{"formula": "La2C2N4ClF", "sg": "Pm", "xc": "optPBE-vdW", "elastic Debye temperature [K]": 358.9}